{"compound": "monoclinic HfO2", "space_group": "P21/c", "system": "P on O's site, on the O site with 4 Hf neighbours at a mean 2.20 Å, net spin 0 μB at charge +5 and 1 μB at charge +4, in a metastable form at charge +5", "method": "DFT-HSE06", "remark": "it has rearranged away from the named sites; one charge is never the lowest (negative U); an unsure charge correction; the host also self-traps holes; such energies were too low in their lab check", "photon energy of vertical emission on hole capture at charge +4, if radiative [eV]": 0.11, "E_opt (vertical), hole photoionization to the valence band from charge +5 [eV]": 4.59}